DFT results

[r2SCAN+rVV10+SOC] NbSe₂ [#194], Ge at the Se position (site 2 of 2), 1 in 32 (remark: doubtful): energy of substitution = 2.8 eV
[r2SCAN+D3(BJ)-ATM] V₂TiMoO₈ [#71], N at the O position (next to 1 Mo, 1 Ti and 1 V), 1 in 24 (remark: doubtful: it includes the strain energy of another functional's geometry): energy of substitution = 3.0 eV
[PET-MAD-S 1.6 (machine-learned potential)] ordered Sn₀.₂Ge₀.₈ [#88], In at the Sn position, 1 in 6: energy of substitution = -0.1 eV
[MS1] Hf₃Co₂Zn₃ [#157], Fe at the Co position, 1 in 6 (remark: doubtful: it includes the strain energy of another functional's geometry): energy of substitution = 0.6 eV
[r2SCAN+rVV10] SrLa₅In₄ [#123], Cd at the In position (site 2 of 2), 1 in 16: energy of substitution = 0.5 eV
[r2SCAN] WAl₁₂ [#204], vanadium at the W position, 1 in 4 (remark: doubtful): energy of substitution = 0.0 eV
[MACE-MPA-0 (machine-learned potential)] SrZn₂ [#194], Mg at the Zn position (6-fold site), 1 in 24: energy of substitution = 0.3 eV
[PBEsol] Ca₂NbPt₃Ge₄ [#21], Si at the Ge position (site 3 of 3), 1 in 12: energy of substitution = -0.3 eV